First-principles data

Within DFT (r2SCAN), La₂InGe [No. 38] is found to have an elastic stiffness constant C44 of 28.7 GPa, an elastic stiffness constant C55 of 26.8 GPa and an elastic stiffness constant C66 of 59.9 GPa.
Within DFT (r2SCAN), MgPd₂Ga₅ [No. 71] is found to have a volume-specific absorption cross-section σ_abs/V of a small sphere in H₂O (400–700 nm) of 12 μm²/μm³ and a volume-specific absorption cross-section σ_abs/V of a small sphere in H₂O (700–1350 nm) of 3.5 μm²/μm³.
Within DFT (r2SCAN), Ag8Au2Zn [C2/m] is found to have an average Bader volume of Ag of 16.8 Å^3, an average Bader volume of Au of 19.5 Å^3 and an average Bader volume of Zn of 13.9 Å^3.
Sr₂ZrTaO₆ [No. 12] was studied in DFT (r2SCAN), where its avg. Bader charge (Sr) equals 1.62 e, its avg. Bader charge (Zr) equals 2.47 e, its avg. Bader charge (Ta) equals 2.76 e and its avg. Bader charge (O) equals -1.41 e.